First-principles data

Si on an inner site of N in free-standing monolayer MoSi2N4 by rev-vdW-DF2 -> most stable charge with Fermi level in mid gap -1 e
in-layer Ni interstitial defect in free-standing ML 2H-MoSe2 by rev-vdW-DF2 -> most stable charge with Fermi level in mid gap 0.00 e
Nb on Zr's site in free-standing monolayer 1T-ZrS2 by r2SCAN+rVV10 -> most stable charge with Fermi level in mid gap 1 e
Al_Se in free-standing monolayer 2H-WSe2 by dielectric-dependent range-separated hybrid r2SCAN -> most stable charge with Fermi level in mid gap 0.00 e, highest stable charge 1 e, lowest stable charge -1 e
Pb_S in free-standing monolayer 2H-MoS2 by dielectric-dependent range-separated hybrid r2SCAN -> most stable charge with Fermi level in mid gap 0.00 e, highest stable charge 1 e, lowest stable charge -1 e
single Nb-for-W substitution in a freestanding 2H-WS2 monolayer strained in plane to εxx = εyy = +2% by r2SCAN+rVV10 -> most stable charge with Fermi level in mid gap -1 e
P on In's site in free-standing monolayer InSe by r2SCAN+rVV10 -> most stable charge with Fermi level in mid gap 0.00 e
Ti adatom on free-standing monolayer black phosphorus by r2SCAN+rVV10 -> most stable charge with Fermi level in mid gap 0.00 e
In_Ga in free-standing monolayer GaS by r2SCAN+rVV10 -> most stable charge with Fermi level in mid gap 0.00 e
O2 on Se's site in free-standing monolayer PdSe2 (pentagonal) by dielectric-dependent range-separated hybrid r2SCAN (remark: a charge is only barely stable) -> most stable charge with Fermi level in mid gap 0.00 e, highest stable charge 1 e, lowest stable charge -1 e
S_ad on free-standing monolayer PdS2 (pentagonal) by rev-vdW-DF2 -> most stable charge with Fermi level in mid gap 0.00 e
OH on Te's site in free-standing monolayer 2H-MoTe2 by dielectric-dependent range-separated hybrid r2SCAN -> most stable charge with Fermi level in mid gap 1 e, highest stable charge 1 e, lowest stable charge -1 e
O2_S in free-standing monolayer 1T-HfS2 by rev-vdW-DF2 -> most stable charge with Fermi level in mid gap 0.00 e
Te on Se's site in free-standing monolayer GaSe by HSE06 -> most stable charge with Fermi level in mid gap 0.00 e, only stable charge 0.00 e
S_Sn defect in a free-standing 1T-SnS2 monolayer by rev-vdW-DF2 (remark: a further charge may be stable) -> most stable charge with Fermi level in mid gap 0.00 e
adatom of O on free-standing monolayer ZrNCl (β) by r2SCAN+rVV10 -> most stable charge with Fermi level in mid gap 0.00 e